Computed values

cesium sodium selenide CsNaSe (space group No. 129), using the RbNaSe cell parameters / r2SCAN / min. optical phonon freq. at Γ (imag. as negative) 54.41 1/cm / mean high-frequency relative permittivity 3.854 / zero-frequency electronic refractive index (directional average) 1.963 / signed birefringence (nε − nω) 0.002